Simulation summary

Formula; Case; Theory; Remark; Result
freestanding Hf0.5Zr0.5O2 membrane with (-111) faces and 5 cation layers, derived from the monoclinic P21/c polymorph; alternating planes of hafnium and zirconium, oxygen atoms added as peroxide, 4 on each face per 44 Å² cell; r2SCAN+rVV10; not checked against measurements; "separation of cation layers 1 and 2 (layer 1 at the face with the higher vacuum level) 3.162 angstrom; separation of cation layers 2 and 3 (layer 1 at the face with the higher vacuum level) 3.140 angstrom; separation of cation layers 3 and 4 (layer 1 at the face with the higher vacuum level) 3.140 angstrom; separation of cation layers 4 and 5 (layer 1 at the face with the higher vacuum level) 3.168 angstrom"
free-standing (001) slab of tetragonal (P42/nmc) HfO2 with 2 cation layers; 3.6 x 3.6 x 5.2 Å reference cell for hkl, uncovered surfaces, symmetry kept fixed; r2SCAN+rVV10; "not checked against measurements; keeps its phase only while its symmetry is held"; vertical distance from cation layer 1 to cation layer 2, counted from the surface and averaged over the upper and lower faces 2.645 angstrom